First-principles data

At the r2SCAN+rVV10 level, WOI2 (space group R-3, No. 148) shows an E_f of -0.81 eV/atom.
According to DFT-r2SCAN, LaAl4 (space group I4/mmm, No. 139) has a volume of 21.2 Å³/atom.
According to DFT-r2SCAN, Ti2RuO6 (space group I41/amd, No. 141) has a net magnetic moment μ of 0.00 μ_B/atom.
According to DFT-r2SCAN, Ti4CrMnInAl (space group R3m, No. 160) has a modulus of rigidity (G) of 57 GPa and an elastic modulus (E) of 145 GPa.
According to DFT-r2SCAN, Co20Ni3B6 (space group Fm-3m, No. 225) has a compression modulus of 229 GPa.
At the the learned potential PET-MAD, at its own relaxed structure and not DFT's level, Mg2ZrO4 (space group Pnma, No. 62) shows a volume after relaxation with a machine learning potential of 10.29 Å³/atom, a formation energy ΔE_f with structures relaxed and evaluated by a machine-learned interatomic potential of -3.163 eV/atom and a machine-learned force field energy above the hull of competing phases at MLFF-optimised geometries of 153 meV per atom.
According to DFT-r2SCAN, NiIr (space group R-3m, No. 166) has a compression modulus of 272 GPa.
At the LDA against the same mixture relaxed again level, Co8Pd (space group I4/mmm, No. 139) (compare: mixture) shows a LDA decomposition energy (compound minus competing-phase mixture) of 52 meV per atom.
At the DFT-r2SCAN level, K2BaCu4F16 (space group P422, No. 89) shows a net magnetic moment μ of 0.00 μ_B/atom.
According to r2SCAN+U+rVV10, CuCoO3 (space group P-1, No. 2) has a maximum local magnetic moment of 0.85 μB, a saturation magnetization of 0.00 T and an energy advantage of parallel spin alignment over the best alternative arrangement of -9 meV per magnetic atom.
At the r2SCAN+U+rVV10 level, zinc-blende CoO (space group F-43m) shows a net magnetic moment μ of 0.00 μ_B/atom.
According to DFT-r2SCAN, Co2ZrAl (space group Fm-3m) has a maximum local magnetic moment of 1.26 μB, a saturation magnetization of 0.00 T, a modulus of the electron spin polarization P(E_F) of 0.00 % and an energy advantage of parallel spin alignment over the best alternative arrangement of -52 meV per magnetic atom. Experiment gives it a saturation moment per atom of 0.152 μB (at 4.2 or 5 K).
According to r2SCAN+rVV10, ZnSnSe2 (space group Pm, No. 6) has a volume of 25.5 Å³/atom.
According to r2SCAN+rVV10, PtSb2S4 (space group P-1, No. 2) has a volume of 24.1 Å³/atom.
At the DFT-r2SCAN level, Au3BO4 (space group C2, No. 5) shows a theoretical density of 9.82 g/cm³ and a cohesion energy of 4.25 eV/atom.
According to DFT-r2SCAN, Cu2TaO3 (space group Cmcm, No. 63) has a volume of 12.9 Å³/atom.
At the HSE06 fit to orders level, La7Ti4OsO21 (space group P-3c1) (transition: Néel) shows a θ_CW (HSE06, fit to magnetic configurations) of -85 K.
At the DFT-r2SCAN level, Cr2Ga2C (space group P63/mmc, No. 194) shows a theoretical density of 6.76 g/cm³, a formation energy with respect to competing phases of 30 meV per atom, a cohesion energy of 4.12 eV/atom and a D(E_F) of 0.50 per eV per atom.
At the r2SCAN+rVV10 level, SiSe3 (space group Cmcm, No. 63) shows a volume of 25.7 Å³/atom.
According to r2SCAN+rVV10, the Cu2O(NO3)F(0 1 0) surface (space group Fdd2, No. 43) has a surface formation energy of 0.33 J m-2.
At the DFT-r2SCAN level, Ga2C (space group C2, No. 5) shows an E_f of 0.06 eV/atom.
At the HSE06 with spin-orbit coupling level, Pd3Si2S6 (space group R-3m, No. 166) shows an offset of the lowest direct bandgap above the fundamental bandgap (HSE06 hybrid functional with spin–orbit interaction) of 0.00 eV and a HSE06 energy gap without minus with spin-orbit interaction of 0.00 eV.
At the DFT-r2SCAN level, MgCo2S4 (space group Fd-3m, No. 227) shows a theoretical density of 3.87 g/cm³ and a cohesion energy of 4.06 eV/atom.
According to DFT-r2SCAN, AgZnAlO3 (space group P1, No. 1) has a theoretical density of 6.08 g/cm³, a formation energy with respect to competing phases of 41 meV per atom and a cohesion energy of 4.70 eV/atom.